DFT results

According to MS0, a nanosheet of PtSSe (remark: doubtful) has a CBM depth below vacuum of 4.2 eV.

According to GGA-PBEsol, a nanosheet of ordered PtS0.5Se1.5 (remark: doubtful) has a CBM depth below vacuum of 4.6 eV.

According to HISS, the (001) surface of TlNiO3 (Pnma) (7.8 Å film) (remark: doubtful) has a CBM depth below vacuum of 6.3 eV.

At the HSE level, the monoclinic Cd3SeTe2 (010) surface (Cc, no. 9) (13.5 Å film) shows a CBM depth below vacuum of 4.0 eV.

According to HSE, the monoclinic ordered TlCl0.6Br0.4 (010) surface (C2/m, no. 12) (4.4 Å film) has a CBM depth below vacuum of 1.8 eV.

According to HISS, the rhombohedral NiPtO3 (11-20) surface (R-3, no. 148) (7.7 Å film) (remark: not the ground state) has a CBM depth below vacuum of 6.4 eV.

At the HSEsol level, a nanosheet of rhombohedral InSbO3 (R-3, no. 148) (3 layers) shows a CBM depth below vacuum of 2.0 eV.

According to HSE, the orthorhombic SrScAgSSe2 (110) surface (Cmcm, no. 63) (7.7 Å film) has a CBM depth below vacuum of 2.7 eV.

According to GGA-PBEsol, the orthorhombic HfSiC2 (010) surface (Pmc21, no. 26) (6.2 Å film) has a CBM depth below vacuum of 3.6 eV.

At the r²SCAN+rVV10 level, a nanosheet of monoclinic WMoS3Se (C2/m, no. 12) (1 layer) (remark: doubtful) shows a CBM depth below vacuum of 3.9 eV.

At the HSE level, the (11-20) surface of InBP2 (P3m1) (5.4 Å film) shows a CBM depth below vacuum of 4.6 eV.

According to HSE, a film, in (100) orientation, of Y2Ge3N4O3 (about 8 Å thick (on the ordered crystal's own axes), with As for the outermost N) has a CBM depth below vacuum of 4.8 eV.